carbon substituting for oxygen together with added hydrogen near the amorphous HfO2/amorphous InGa3Zn2O8 interface, 6.8 angstroms inside the InGa3Zn2O8 (amorphous) from interface 2
functional: HISS
remark: one site in one model; the glass itself may hold the carrier; the passivant doesn't stay bonded at the defect; includes a wider rearrangement of the stack; an unsure charge correction; the same calculation in HSE06 missed its lab check
E(+7/-1) − E_V, with E_V of amorphous InGa3Zn2O8: 3.35 eV

Ta (space group Im-3m), Be migration by the interstitial mechanism
functional: optB86b-vdW on r²SCAN geometries
remark: the same calculation in r2SCAN missed its lab check
energy of the highest transition state relative to the substitutional impurity: 1.82 eV

cubic aluminum arsenide, C_As–H_i pair, charge -2, C2v symmetry, local vibrational mode: the 3rd highest of 14, a bend or wag of H across its bonds to Al and Al
functional: r2SCAN
mode kinetic energy fraction on the defect H: 0.95
mode kinetic energy fraction on the defect C: 0.03
angle between ⟨110⟩ and the displacement of the defect H atom: 0 deg

a free-standing (101) film of 6 cation layers cut from tetragonal (P42/nmc) ZrO2, indexed on a 3.6 × 3.6 × 5.2 Å cell, 1×2 cell, bare, doped with 1 Si for Zr per 91 Å² cell, dopants in the second cation layer
functional: PBEsol on r²SCAN+rVV10 geometries
remark: the same calculation in r2SCAN+rVV10 missed its lab check
energy change on moving Si from the middle of the film to this site (negative if favorable): -0.231 eV per Si

4H-silicon carbide, C_i–O_i pair, 4H polytype, charge -1, Cs symmetry, atom: the defect's O, with 1 C and 3 Si as neighbours
functional: r2SCAN
Einstein wavenumber ν̃_E in the stiffest direction with the remaining atoms held fixed: 760 1/cm
middle principal Einstein frequency of the atom with the rest of the lattice held fixed: 580 1/cm
lowest principal Einstein frequency of the atom with the rest of the lattice held fixed: 560 1/cm

baddeleyite-type hafnium oxide, Ca_Hf–S_O pair, charge -1, spin 1/2, on the O site with 3 Hf at a mean 2.08 Å, about C1 symmetry, nucleus: O with 3 Hf at 2.08 to 2.15 Å, 2.57 Å from the atom with the most spin
functional: r²SCAN on HSE06 geometries
remark: this charge is never the stable one
site spin magnetisation (Voronoi-cell integration): 0.033 electrons

gaseous FeF(CO)4, name: tetracarbonylfluoroiron
functional: G0W0@ωB97X-D3(BJ)//ωB97X-D3(BJ)
remark: not checked against measurements
BE of occupied level 13 (levels counted from the highest, degeneracies grouped): 15.5 eV
BE of occupied level 14 (levels counted from the highest, degeneracies grouped): 16.6 eV
BE of occupied level 15 (levels counted from the highest, degeneracies grouped): 17.0 eV
BE of occupied level 16 (levels counted from the highest, degeneracies grouped): 17.5 eV
BE of occupied level 17 (levels counted from the highest, degeneracies grouped): 19.7 eV
BE of occupied level 18 (levels counted from the highest, degeneracies grouped): 20.2 eV

ordered Mg0.125Zn0.875Se (space group F-43m, No. 216), Bi_Se, site 16e of an ordered alloy, 4 Zn neighbours, ⟨d⟩ = 2.47 Å
functional: DD-RSH-CAM
nearest-neighbour Bi–Zn distance, charge state 0: 2.62 Å
Bi dopant offset from the lattice site at q = 0: 0.10 Å
nearest-neighbour Bi–Zn distance, charge state -1: 2.57 Å
Bi dopant offset from the lattice site at q = -1: 0.01 Å

Ni(CO)4/SiCl4/H2 thermal ALD of NiSi on Ni/Si-terminated NiSi(010), cell axes ordered b < a < c, doses: 10 Pa for 2 s then 100 Pa for 10 s then 100 Pa for 10 s, with 5 s purges
functional: a mean-field microkinetic model on optB88-vdW//rev-vdW-DF2 (worse than guessing on published processes)
remark: this model missed its lab check; growth from the precursor alone may be false; the model has no sink for the precursor's carbon, so any that stays limits growth; saturation is unsure, as dense layers rebuild the surface; unlimited, CVD-like growth from an endless supply of gas, off the film's composition
net growth per cycle (GPC) of Ni at 100 °C: 15 atoms/nm²
net growth per cycle (GPC) of Si at 100 °C: 0.00 atoms/nm²

aqueous SiF3-N(CH3)2 + H3PO4 reaction (Si–N cleavage, SiCN cluster model), 3 additional explicit water molecules, 1 M etchant, associative mechanism
functional: PBE0-D3(BJ)/SMD//B3LYP-D4
remark: this method missed its lab check; in ωB97M-V/SMD it lies below a neighboring minimum, so is no barrier from that side
Gibbs free energy of TS3 (H transfer) relative to the separated reactants at 25 °C: -58.9 kJ/mol

Cl_O defect in a-In-Ga-Zn-O with a cation ratio of In:Ga:Zn = 2:1:2, first shell of the O site before the defect is introduced: Ga at 1.82 Å, In at 2.17, 2.27 and 2.31 Å
functional: HSE06
remark: a learned potential made the glass; not checked against measurements; one site in one model
O-vacancy filling reaction energy vs. ½Cl2 (q_empty = 0, q_filled = +1, E_F at CBM, favorable below zero): -1.47 eV
O-vacancy filling reaction energy vs. ½Cl2 (q_empty = +2, q_filled = +1, E_F at CBM, favorable below zero): -1.48 eV

2H-WS2 (P63/mmc) with C on 2.08% of the S sites (7.7×10²⁰ cm⁻³), bulk layered crystal, periodic array of neutral dopants, at the undoped r2SCAN+rVV10 lattice, no spin-orbit coupling
functional: HSE06 on r²SCAN+rVV10 geometries
remark: not checked against measurements
dopant-induced shift of the lowest CBM sublevel: 0.031 eV
spectral weight of the lowest level formed by splitting of the conduction band edge E_c: 61 %
dopant-induced shift of the second-lowest CBM sublevel: 0.106 eV
spectral weight of the second-lowest CBM-derived level: 21 %
ΔE on doping (3rd-lowest sublevel of the split CB edge): 0.335 eV
spectral weight of the third-lowest level into which the conduction band edge splits: 9 %

amorphous In-Ga-Zn oxide (In:Ga:Zn = 1:4:1), O atom (bonded to 1 In, 1 Ga and 2 Zn; 3.90 Å from the defect) at an O vacancy (charge 0; the missing O was bonded to 1 In, 1 Ga and 1 Zn; nearest metals Ga at 1.5 Å, In at 1.8 Å, Zn at 2.5 Å, Ga at 3.3 Å and Ga at 3.5 Å)
functional: r2SCAN
remark: such values missed their lab check; a learned potential made the glass
¹⁷O NMR quadrupolar coupling parameter C_Q: -2.57 MHz
η_Q: 0.72

cubic zinc sulfide, Fe_i
functional: DD-RSH-CAM
remark: a lower state may be missing; less sure for a partly filled d or f shell; this method missed its lab check
charge-state transition level (2+/+) referenced to the VBM: 2.63 eV
charge-state transition level (2+/+) under the CBM: 1.46 eV

rutile TiO2 (space group P42/mnm), Ir on Ti's site, net spin 1 μB at charge 0 and 0 μB at charge -1
functional: r2SCAN
remark: depends on the cell's size; such energies were too low in their lab check
E_em for electron capture at q = 0 (vertical, if radiative): 0.46 eV
vertical optical ionization energy, electron to the conduction band, initial charge state -1: 1.52 eV

non-crystalline In-Ga oxide of metal composition In:Ga = 2:1, In atom (bonded to 6 O; 2.55 Å from the defect) at interstitial H (charge -1; as a hydroxyl; nearest metals In at 2.5 Å, In at 2.7 Å, In at 2.7 Å, In at 2.7 Å and In at 2.8 Å)
functional: r2SCAN
remark: not checked against measurements; a learned potential made the glass; metals trap two of the electrons, and in HSE06 such forms are almost never as stable as charge +1; includes a lasting rearrangement of the glass; without the cell's charged background, about 0.2 eV higher per unit of positive charge; with the core hole its sign may differ
initial-state In 1s core-level shift (CLS) from the mean In binding energy in the defect-free film: 0.36 eV
initial-state In 1s core-level shift (CLS) from the same atom's binding energy in the pristine structure: 0.15 eV

elementary step Si3H8(ads) + Br(ads) → SiH3SiH2SiH2(ads) + HBr(ads) on Si-terminated Mo3Si(110) at a precoverage of 7.4 Br nm⁻², slab area 1.35 × 10⁻¹⁴ cm² per cell
functional: optB88-vdW//rev-vdW-DF2
remark: the same calculation in rev-vdW-DF2 missed its lab check on clean surfaces' barriers; the barrier may be too high, as the path starts above the reactants' lowest state; the layer rearranges into a higher form than its reference, and a lower one may exist; it binds differently on the clean surface
difference in gas-referenced transition-state energy between the covered and clean surfaces (covered − clean): 3.79 eV

near-interface H interstitial in GeO2/Ge(110), amorphous GeO2 layer, 1.8 Å away from interface 2, bonded to 1 oxygen atom(s) when the charge is +1 and 1 when it is -1
functional: HSE06
remark: one site in one model; one charge is only metastable; the H stays a proton, with its electrons on the stack's own atoms; its depth differs with its charge; this method missed its lab check; includes rebonding
ε_vert(0→+1) − E_V(Ge): 0.16 eV
E_rel (q: 0 → +1, after the vertical transition): 0.82 eV
ΔQ = (Σ m_i ΔR_i²)^½ between charge states +1 and 0: 10.6 amu^½ Å

zinc blende AlN with Ga on 12.5% of the cation sites and Lu on 12.5% of the cation sites, stress-free, one quasi-random Al36Ga6Lu6N48 cell
functional: r²SCAN+rVV10
unit-cell volume per cation site: 22.34 Å³

(100) face of bare copper, ordered monolayer of the thiol C6HF5S (R-SH → RS* + ½ H2, R = pentafluorophenyl), surface density 3.16 molecules per nm², 2 in each cell
functional: rev-vdW-DF2
remark: not checked against measurements; without the metal adatoms that real thiolates bind
per-molecule reaction energy ΔE_r (from the uncoated surface and gaseous reactant, ΔE_r < 0 favorable): -1.68 eV
reaction energy per unit area relative to the uncoated surface and gas-phase molecules (negative = favorable): -5.3 eV/nm²

a-In–Ga–Zn–O with cation ratio In:Ga:Zn = 2:1:1, O atom (bonded to 1 In and 2 Ga at 1.88 to 2.21 Å), quenched structure 8, no defects
functional: r2SCAN
remark: such values missed their lab check; a learned potential made the glass
¹⁷O NMR quadrupolar coupling parameter C_Q: 5.37 MHz
η_Q: 0.32

Si(111), with one H on each top Si atom, Cl atom (in ClOS; bonded to S) of reacted SOCl2 (split into ClOS (on Si) and Cl (on Si)), coverage 0.87 per nm²
functional: r²SCAN on r²SCAN+rVV10 geometries
remark: other products may be lower; less sure, as electrons probably drifted into a level that the hole pulls down
Cl Bader charge (core-hole state, incl. hole charge): 0.23 e
adsorbate's uptake of Bader electrons in response to core ionisation (overstates the charge transfer): 0.24

α-Al2O3 (space group R-3c), Os on Al's site, charge +1, spin 1, about C1 symmetry, nucleus: O with 3 Al at 1.88 to 2.07 Å and 1 Os at 2.00 Å, 2.0 Å from the atom with the most spin
functional: HSE06
remark: not fully relaxed
¹⁷O HFC principal value A_ii (lowest in magnitude): 0.46 MHz
oxygen-17 hyperfine interaction tensor eigenvalue with the middle absolute value: 1.89 MHz
principal component of A(¹⁷O) with the largest absolute value: -11.7 MHz
core-polarization contribution to the ¹⁷O isotropic hyperfine coupling constant: 2.43 MHz

the reaction CHCHCCHC* → CHCCHC* + CH* on Si-terminated HfSi(210) (axes b < c < a)
functional: rev-vdW-DF2
d_TS(C–C) of the breaking bond: 2.55 Å
ν_imag of the transition state (magnitude, slab frozen): 102 1/cm
Q_ads^TS (Bader, net): -3.55 e
zero-point energy correction to the forward activation energy: -0.12 eV